| Formula | System | Method | Remark | Result |
|---|---|---|---|---|
| bare ruthenium(0001) | reaction Hf(NEtMe)4 → Hf(NEtMe)3* + NEtMe* (Hf(NEtMe)4 = tetrakis(ethylmethylamido)hafnium) at a full inhibitor layer of bis(dimethylamino)dimethylsilane (bound by SiMe2(NMe2)2 → SiC6H17N2* + ½ H2; 1.9 per nm²), less one molecule per cell,, supercell area of 1.57 nm² | rev-vdW-DF2//r2SCAN+rVV10 | not checked against measurements | adsorbed-product state energy with respect to the isolated reactants -0.35 eV |
| elementary step CH$_3$OH* → CH$_3$* + OH* on Mo(110) at an F precoverage of 10.7 nm⁻² | A = 1.12 nm² | optB88-vdW//rev-vdW-DF2 | not checked against measurements; the layer rearranges into a lower form than its reference; the layer has a lower arrangement that the search missed | reaction energy relative to isolated adsorbed species, without coadsorbate interactions -1.29 eV |